Computed values

Compound & Space group & Theory & Energy of formation [eV/atom] & measured \\
\hline
LiNbTe2 & P63/mmc & r²SCAN & -0.77 & - \\
MgAl2S4 & Fd-3m & r²SCAN & -1.38 & - \\
Rb₂SnO₂ & P2₁2₁2₁, #19 & r2SCAN+rVV10 & -1.57 & - \\
LiSH & Cc, #9 & r²SCAN & -0.87 & LiSH (phase not stated): formation enthalpy -254.4 kJ/mol \\
Na2TiSe2S & Pmmn & r2SCAN+rVV10 & -1.40 & - \\
LiLuCl₄ & P2/c, #13 & r2SCAN+D4 & -2.44 & - \\
Li₃Ir₂Sn₃ & R3m, #160 & r²SCAN & -0.40 & - \\
HfP & Fm3̄m, #225 & PBEsol & -1.30 & - \\
MoO₃·H₂O & P2₁, #4 & r2SCAN+rVV10 & -1.66 & MoO3(H2O)1 (hexagonal): formation enthalpy -1072 kJ/mol (298 K) \\
PtSbP & Pca2₁, #29 & r²SCAN & -0.57 & - \\
La3O3(BO3) & Cmc21 & r²SCAN & -3.42 & - \\
Nb2In7C & R-3m & PBEsol & -0.16 & - \\
KHf₂N₃ & I4/mmm, #139 & HSE06 & -1.44 & - \\
Li₃Br₂Cl & Cmc2₁, #36 & r2SCAN+rVV10 & -1.85 & - \\
ZnAl₂GeN₄ & Pc, #7 & r2SCAN+rVV10 & -1.03 & - \\
Rb₂Cu₂TiSe₄ & Ibam, #72 & r2SCAN+rVV10 & -1.08 & - \\
Ba₃Lu₄(PO₄)₆ & P2₁, #4 & r²SCAN & -3.18 & - \\
CaWO₄ & P2/c, #13 & r2SCAN+rVV10 & -2.88 & CaWO4 (tetragonal, I41/a): formation enthalpy -1641 kJ/mol, or -2.835 eV/atom \\
SrBe₂Ge₂ & I4/mmm, #139 & PBEsol & -0.28 & - \\
YbGaAl & P6₃mc, #186 & BEEF-vdW & -0.44 & - \\
CsZnSb & P6̄m2, #187 & r2SCAN+rVV10 & -0.51 & - \\
Li₂TbGa & Fm3̄m, #225 & r²SCAN & -0.32 & - \\
Ca₈Si₁₉O₄₀F₁₂ & P1, #1 & r²SCAN & -3.29 & - \\
SrB₂H₆ & R3̄, #148 & r²SCAN & -0.41 & - \\